Formula  Symmetry  System  lab value  Theory  Remark  Result
Al4BaS7(101) surface  Pmn21, No. 31  -  -  DFT-r2SCAN  -  surface energy σ 0.54 J m⁻²
SiTe  R3m  -  SiTe (amorphous): optical gap = 1.24 eV (mobility edge to mobility edge transition, pump-probe reflectivity)  DFT-HSE06  -  computed E_g (direct) 0.34 eV; computed E_g^SOC 0.11 eV
MnAsS3  C2/m  (11-2) surface  -  r²SCAN+rVV10  perhaps lowered by a distortion  surface energy σ 0.47 J m⁻²
NiLaB3O7  Cmme, No. 67  gap: HSE06, wavelength: 589, thickness: 500  -  r²SCAN+U with independent particles and HSE06's gap, at long wavelengths  -  index of refraction n(λ → ∞) at the independent-particle level 1.85; IPA birefringence Δn(0) in the static limit 0.025
Ba2NbO(PO4)2F  P1  (11-1) surface  -  DFT-r2SCAN  -  surface energy σ 0.50 J m⁻²
beta-lithium metatitanate  -  -  -  DFT-HSE06  -  computed E_gap 4.76 eV
TaCuAg2Te4  P-42m, No. 111  -  -  DFT-r2SCAN  -  shear modulus μ 13 GPa; Young's modulus of elasticity 33 GPa
IrCo2(001) surface  Cm, No. 8  -  -  DFT-r2SCAN  -  surface energy σ 2.38 J m⁻²
Sn2Pd3Na  P6mm, No. 183  -  -  DFT-r2SCAN  -  net magnetic moment μ 0.00 Bohr magnetons per atom
Bi2Cd3Al2Te3  R3m  -  -  DFT-HSE06  -  computed E_gap 0.67 eV
laihunite (Fe3Si2O8)  -  -  -  DFT-HSE06  -  heat of formation -2.23 eV/atom
Sn5La4Si2  P2/m, No. 10  -  -  DFT-r2SCAN  -  heat of formation -0.75 eV/atom